Computed values

silicon (100) surface in the 2×1 reconstruction with one fluorine atom bonded to each dimer atom, surface Si atom (bonded to F and 2 Si, and to C of the adsorbate; 1.4 Å below the adsorbate-free surface's top heavy atom; one of 2 alike) beside reacted C2H4 (inserted into a surface Si-Si bond), coverage = 0.85/nm2 | r2SCAN ΔSCF on r2SCAN+rVV10 geometries (remark: other products may be lower) | EB(Si 2p3/2) (adsorbate-free surface E_vac = 0, calibrated to one experimental line): 106.85 eV | Si 2p3/2 CLS relative to the substrate component: 1.30 eV | initial-state component of the Si 2p3/2 binding energy shift with respect to the substrate line: 0.62 eV | final-state term of ΔEB(Si 2p3/2) relative to the substrate peak: 0.68 eV